Calculated properties

With PBEsol, we obtain for the Ruddlesden–Popper (RP) compound Sr₃Ti₂O₇ ((001) film at -3% biaxial strain, space group Ccce, the ideal Ruddlesden-Popper cell's axes a ≤ b) (remark: not checked against measurements) a unit-cell edge length a of 3.770 angstrom, a unit cell parameter b of 3.770 angstrom, a unit-cell dimension c of 20.803 angstrom, a cell volume divided by the number of formula units of 147.82 Å³ and a mean angle subtended at a shared anion by adjacent octahedral cations of 167.5 degrees.
With transition-state theory on rev-vdW-DF2//r²SCAN+rVV10, we obtain for the reaction In(CH3)3(g) + NH2* → NH(In(CH3)2)* + CH4(g) (exchange with a surface group; the two bonds swap partners) at a surface Al atom on otherwise clean (101̄0)-oriented AlN surface (H adsorbed on a neighbouring N atom, 1.23 nm² slab cell) (remark: not checked against measurements; the reference surface relaxed to a lower form; the surface rearranged as it relaxed) a log₁₀ of the rate of crossing the barrier from the gas, per free site, in s⁻¹, at p = 1 Torr and T = 1100 °C of 1.0, a log₁₀ of the rate of crossing the barrier from the gas, per free site, in s⁻¹, at p = 1 Torr and T = 1350 °C of 0.8, a log₁₀ of the rate of crossing the barrier from the gas, per free site, in s⁻¹, at p = 1 Torr and T = 1600 °C of 0.8, a log10 of the rate constant in s⁻¹ from the adsorbed state at 1100 °C of 7.4, a log10 of the rate constant in s⁻¹ from the adsorbed state at 1350 °C of 8.3 and a log10 of the rate constant in s⁻¹ from the adsorbed state at 1600 °C of 9.0.
With r²SCAN+rVV10//rev-vdW-DF2, we obtain for the fragmentation of adsorbed Ta(CH₃)₃Cl₂ into Ta(CH₃)₂Cl₂ and CH₃ adspecies on Si-terminated TaSi₂(101̄2) (remark: this method puts whole depositions too far uphill; the surface itself rearranges) a reaction energy E_rxn, non-interacting separate adsorbates of -1.14 eV.
With HSE06, we obtain for polar orthorhombic ZrO₂ (space group Pca2_1) with 6.25% of the cations replaced by Y and 6.25% by Ta (no applied stress, one SQS realization with cell contents Zr₂₈Y₂Ta₂O₆₄) (remark: not checked against measurements) a computed electronic band gap (counting any defect levels) of 5.32 eV.
With LDA, we obtain for the perovskite phase of SrTiO₃ ((111) film at +0.5% biaxial strain, space group Cc, pseudocubic axes a ≤ b ≤ c, single domain at 0 K and fixed strain) (remark: the same calculation in r2SCAN+rVV10 missed its lab check; a very soft mode makes the permittivity uncertain normal to the film; functionals disagree over twofold along one direction; functionals disagree on how polar it is; the cell is polar, so this may be a frozen ferroelectric's response; omits the quantum motion that keeps real SrTiO3 non-polar) a static relative permittivity ε_r (lowest principal value) of 630, an intermediate principal value of the static permittivity tensor of 1090 and a maximum static dielectric eigenvalue ε_max of 1220.
Calculations on interstitial H in amorphous InGaZnO4 (charge +1, as a hydroxyl whose O is bonded to Zn at 2.00 Å, Zn at 2.15 Å, In at 2.18 Å, with the next O 2.11 Å from H) with r2SCAN (remark: a learned potential made the glass; this method's wavenumbers just missed their lab check) yield an O-H stretching frequency in the harmonic approximation of 3505 cm⁻¹, an interatomic distance of the O–H bond of 0.979 angstrom and a net charge on H by Bader partitioning of 0.60 e.
With r2SCAN, we obtain for Mo at the Σ9 symmetric tilt grain boundary with [11̄0] tilt axis and (221) habit plane in fcc Cu (substitutional at a Cu site 2.2 Å from the GB plane, one solute per 0.77 nm²) (remark: this method missed its lab check) a segregation energy from substitutional solution in bulk copper (negative when the solute is bound) of -0.07 eV.
Calculations on a Si vacancy near the interface of SiO2 on Si(001) (model 3) (8.8 Å into the Si from interface 2, at a site bonded to 4 Si) with r2SCAN (remark: one site in one model; the defect moves or rebonds away from this site; the same calculation in HSE06 missed its lab check) yield a defect level (0/-1) above E_V of silicon of 0.46 eV.
Calculations on O_i defect in amorphous In-Ga oxide, cation ratio In:Ga = 3:1 (charge 0, as a peroxide ion, with O bonded to Ga at 1.90 Å, In at 2.24 Å, In at 2.45 Å, and O bonded to In at 2.18 Å, In at 2.28 Å) with r2SCAN (remark: a learned potential made the glass) yield an O–O bond distance of 1.463 angstrom, a highest harmonic wavenumber of the defect with the host atoms frozen of 923 cm⁻¹ and an average net Bader charge on that O of -0.71 e.
With r²SCAN on HSE06 geometries, we obtain for Y on In's site in bixbyite In2O3 (Ia-3) (charge +1, spin 1/2, on the In site with 6 O at a mean 2.19 Å, about C2 symmetry) a total indium spin population of -0.03 electrons, a total oxygen spin population of 1.03 electrons and a total yttrium spin population of 0.00 electrons.
Calculations on a C atom (in C9H9O3Ru; bonded to 2 H, C and Ru; C-C 1.43 Å, C-Ru 2.18 Å) of the adsorbed product of the step Ru(dmbd)(CO)3 → C9H9O3Ru* + H* (Ru(dmbd)(CO)3 dissociates at a C-H bond of one of the diene's methyls; dmbd = 2,3-dimethylbutadiene) on bare Pt(111) (coverage 0.94 per nm²) with RPBE ΔSCF on r²SCAN+rVV10 geometries (remark: not checked against measurements; the program warned about the relaxation's electronic state; the product may have lower forms; a charge-transfer final state, so the main line may lie higher) yield a core-level C 1s binding-energy shift (relative to C bonded to 2 H, C and Ru in gaseous Ru(dmbd)(CO)3, after adding the adsorbate-free surface's work function) of -0.26 eV.
Calculations on the reaction SiI3* → SiI2* + I* on Si-terminated IrSi(011) (axes b < a < c) with harmonic transition-state theory on optB88-vdW//rev-vdW-DF2 (remark: the same calculation in rev-vdW-DF2 missed its lab check on barriers; the saddle has no imaginary mode on a rigid slab) yield a log10 of the rate constant of the forward reaction in s⁻¹ at 200 °C of 12.3, a log10 of the rate constant of the forward reaction in s⁻¹ at 300 °C of 12.3, a log10 of the rate constant of the forward reaction in s⁻¹ at 400 °C of 12.3 and a log10 of the backward rate constant in site⁻¹ s⁻¹ at 300 °C and unit coverages of 6.0.
Calculations on polar orthorhombic Hf₀.₅Zr₀.₅O₂ (space group Pca2_1) with 3.12% of the cations replaced by La and 3.12% by Ta (cell and ions relaxed to zero stress, single Hf₁₅Zr₁₅LaTaO₆₄ SQS cell, single-domain state, 1 along the long axis, 3 along P measured from the fluorite phase) with PBEsol (remark: not checked against measurements) yield an elastic constant C44 of 84 GPa, an elastic constant C55 of 84 GPa and an elastic constant C66 of 122 GPa.
Calculations on B2 ScAl (Pm-3m) with LAK (remark: not checked against measurements) yield a Sharvin conductance per unit area through the (001) plane of 0.370 ×10¹⁵ S/m², a Sharvin conductance per unit area through the (110) plane of 0.376 ×10¹⁵ S/m², a Sharvin conductance per unit area through the (111) plane of 0.370 ×10¹⁵ S/m² and a ⟨G/A⟩ in the ballistic limit, averaged over all plane normals of 0.373 ×10¹⁵ S/m².
Calculations on near-interface oxygen vacancy in a-HfO₂/a-InGaZn₄O₇ (6.6 Å deep in the a-InGaZn₄O₇ layer measured from interface 2, bonded to 1 Ga, 1 In and 2 Zn) with TASK (remark: one site in one model; one charge is only metastable; the glass itself may hold the carrier; a lower structure may be missing; the same calculation in HSE06 missed its lab check) yield a +2/+1 CTL referenced to the VBM of amorphous InGaZn₄O₇ of 2.28 eV.
With transition-state theory on rev-vdW-DF2//r²SCAN+rVV10, we obtain for the reaction [C2H3O2]* + Mo(NtBu)2(NMe2)2 → NMe2* + [C2H3O2]Mo(NtBu)2(NMe2) (Mo(NtBu)2(NMe2)2 = bis(tert-butylimido)bis(dimethylamido)molybdenum) at a full inhibitor layer of acetic acid (bound by AcOH + OH* → C2H3O2* + H2O; 3.4 per nm²) on amorphous SiO2 with 4.1 OH per nm² (1.45 nm² cell, gas at 10 Pa) (remark: not checked against measurements; from a constrained structure, not a true saddle; one patch of a glass that a learned potential made; the slab has a lower form; with estimated vibrations) a log10(k/s⁻¹) from the adsorbed state at 250 °C of -1.4.